{"compound": "TaNb2V3N6", "space_group": "No. 157", "method": "vdW-DF-cx", "remark": "doubtful: it includes the strain energy of another functional's geometry", "mixing enthalpy with respect to P3m1 NbVN2 and P3m1 TaVN2 [meV per atom]": -0.106}